We ran DFT (PBEsol) on Zn_6 cluster on the clean Ti-terminated TiN(111) surface (minimum-energy surface-parallel geometry) (remark: the slab's magnetism may be an artefact) and found that its shortest Zn-Zn distance within the cluster is 2.63 Å, its shortest distance to a surface Ti atom is 2.52 Å, its net Bader charge on the cluster is -2.66 e, its net Hirshfeld spin moment on the cluster is 0.0 μB and its adhesion energy against the free cluster frozen in this shape (positive if bound) is 11.04 eV.
We ran r2SCAN+rVV10 on a 3-atom Zn cluster on Ru(0001) (lowest flat-lying form) (remark: the program warned about an electronic state) and found that its shortest Zn-Zn distance within the cluster is 2.65 Å, its shortest distance to a surface Ru atom is 2.58 Å, its net Bader charge on the cluster is 0.48 e, its net Hirshfeld spin moment on the cluster is 0.0 μB and its adhesion energy against the free cluster frozen in this shape (positive if bound) is 5.93 eV.
When 6-atom Zn cluster on the W(110) surface (energetically preferred 3D or upright adsorption geometry) is calculated with r2SCAN+rVV10, the shortest Zn-Zn distance within the cluster is 2.45 Å, the shortest distance to a surface W atom is 2.57 Å, the net Bader charge on the cluster is -0.42 e, the net Hirshfeld spin moment on the cluster is 0.0 μB and the adhesion energy against the free cluster frozen in this shape (positive if bound) is 10.63 eV.
When a 5-atom Zn cluster on bare α-Al2O3(0001) (lowest heaped or upright form) is calculated with r2SCAN+rVV10, the shortest Zn-Zn distance within the cluster is 2.47 Å, the shortest distance to a surface O atom is 2.07 Å, the net Bader charge on the cluster is 0.24 e, the net Hirshfeld spin moment on the cluster is 0.0 μB and the adhesion energy against the free cluster frozen in this shape (positive if bound) is 3.89 eV.
When a 6-atom Zn cluster on monolayer WSe2 (lowest flat-lying form) is calculated with r2SCAN+rVV10, the shortest Zn-Zn distance within the cluster is 2.53 Å, the shortest distance to a surface Se atom is 3.06 Å, the net Bader charge on the cluster is 0.35 e, the net Hirshfeld spin moment on the cluster is 0.0 μB and the adhesion energy against the free cluster frozen in this shape (positive if bound) is 1.81 eV.